1. CrCaF4 [I4/mcm]: PBE formation energy per atom -3.08 eV atom⁻¹
2. NaCaAs [P-62m]: r²SCAN+rVV10 atomic volume 23.9 A^3/atom
3. CeU2O6 [P-3m1]: r²SCAN+U calculated density 9.64 g/cm³, E_hull (compound itself excluded from the hull) 9 meV atom⁻¹, density of states at the Fermi level 0.45 per eV per atom
4. Zr3Ca2O8 [C2/m]: r2SCAN net magnetic moment μ 0.00 μB per atom
5. MnBaSbF [R-3m]: PBE calculated density 5.30 g/cm³, E_coh per atom 4.03 eV atom⁻¹
6. Ni2NaK3As4 [Pmmn]: r²SCAN+rVV10 calculated density 3.85 g/cm³, E_hull (compound itself excluded from the hull) -6 meV atom⁻¹, E_coh per atom 3.12 eV atom⁻¹
7. cubic Ti2MgO4: r2SCAN calculated density 4.01 g/cm³, density of states at the Fermi level 0.48 per eV per atom; vs experimental value: density 4.05 g/cm³ (spinel, pycnometry)
8. MnCs2F5 [Cmc21]: r²SCAN+U+rVV10 atomic volume 21.0 A^3/atom
9. GaMg4LiO6 [C2/m]: HSE06 formation energy per atom -2.55 eV atom⁻¹
10. Ca2CoTeO6 [P21/c]: a test of r²SCAN+rVV10's magnetic order (no splitting calculated) HSE06 mean altermagnetic band splitting 0.000 eV
11. tetrarooseveltite (bismuth arsenate): r²SCANh calculated VBM–CBM gap 4.37 eV
12. FeK2O3 [Cmcm]: r²SCAN+U calculated density 3.30 g/cm³, E_hull (compound itself excluded from the hull) 20 meV atom⁻¹